Mg3Au12In (P4/mmm, No. 123), point defect Au_{Mg}^0 (site 1 of 2), 32-atom supercell, elemental reference states by PET-MAD-S 1.6 (machine-learned potential) → ΔEf 1.45 eV
Sc6Ru5Sn (Immm), (001) surface, 13.5 Å film by DFT (r2SCAN) → density of states within about 0.2 eV of the Fermi energy 0.688 states/eV per atom
MgSc6Ir5 (C2/m, No. 12), point defect Mn_{Ir} (site 1 of 3), substituted fraction x = 1/10 by DFT-PBEsol → substitutional energy 2.49 eV
Sc2Rh4ZnIn (C2/m, No. 12) by DFT-PBEsol → volume per atom 15.3 Å3/atom
Sc3As2S (Immm, No. 71), (010) slab, slab thickness = 10.7 Å by DFT (r2SCAN) → nearest-neighbor distance averaged over all atoms 2.629 Å, distance between the top and bottom atomic planes of the slab 8.388 Å, shortest interatomic distance d_min 2.546 Å
LaPd2SbP (Cmme, No. 67), point defect Ag_{Pd} (5-fold site), substituted fraction x = 1/12 by WC (remark: doubtful: it includes the strain energy of another functional's geometry) → substitutional energy 1.59 eV
Hf3Cu2Al7 (R-3m) by r2SCAN+SOC (remark: doubtful: it includes the strain energy of another functional's geometry) → E_form -0.40 eV per atom
Ba2RuSnO6 (Fm-3m), neutral Ba vacancy, 30-atom cell by hybrid DFT (HSE06) → net spin magnetic moment per cell 8.148 μ_B, maximum local spin moment 1.707 μ_B
SrCaCr2O8 (I-4m2, No. 119) by SG4 → hole effective mass (harmonic mean over directions) 5.298 m₀
Ga2AlSb3 (Cmc2_1, No. 36), (100) slab, slab thickness = 13.0 Å by DFT (r2SCAN) → EA 3.79 eV
Nb4Mn4Ni4AlGa3 (P-43m, No. 215) by DFT-PBEsol → density of states within about 0.4 eV of the Fermi energy 0.865 states/eV per atom, alloy formation enthalpy from the F-43m parent compounds NbMnNiAl and NbMnNiGa -0.080 meV per atom
ZrSnSe2S2 (P-4, No. 81), point defect Se_{Sn}^0 (next to 4 Se), calculated in a cell of 24 atoms by PBE0@PBE → calculated widest band gap in the vicinity of the Fermi level 2.115 eV, calculated energy gap between occupied and unoccupied states 2.115 eV
A15 Nb3Pt (Pm-3n, No. 223), point defect Mn_{Pt}, substituted fraction x = 1/8 by DFT (r2SCAN) → substitutional energy 1.73 eV
TiV2N (P4/nmm, No. 129), point defect Hf_{Ti}, substituted fraction x = 1/8 by hybrid DFT (HSE06) → substitutional energy 0.39 eV
Y2Zn2Pb (P4/mbm) by PET-OMat-S (machine-learned potential) → volume per atom 23.7 Å3/atom
Ti2MoSb (P4/mmm), (110) surface, 9.6 Å film by DFT (r2SCAN) → density of states within about 0.2 eV of the Fermi energy 0.830 states/eV per atom
MgI2 (R-3m) by HISS → calculated minimum direct energy gap 5.341 eV
LaZnSi (I4_1md, No. 109), (110) slab, slab thickness = 4.5 Å by hybrid DFT (HSE06) → calculated energy band gap 0.00 eV
Zr3PdNi3P4 (Pm) by DFT-PBEsol → E_form -1.07 eV per atom
HfSc2Pt2Ag3 (Amm2, No. 38) by DFT-PBEsol → polycrystalline P-wave velocity 4.149 km/s, speed of sound (shear waves, polycrystal) 2.156 km/s, Debye temperature (elastic) 272.3 K
CeCrS3 (Pnma), (010) surface, 7.4 Å film by DFT-PBEsol → γ_surf 0.91 J/m²
Mg14GaSn (P-6m2, No. 187), point defect Sn_{Mg}^0 (next to 1 Ga, 10 Mg and 1 Sn), 32-atom supercell, elemental reference states by DFT-PBEsol → ΔEf -0.35 eV
In2GaAl2As5 (C2, No. 5), (100) slab, slab thickness = 18.5 Å by hybrid DFT (HSE06) → calculated minimum direct energy gap 1.685 eV
CaTaIr (P4/nmm, No. 129), (101) slab, slab thickness = 11.2 Å by optPBE-vdW → calculated energy band gap 0.00 eV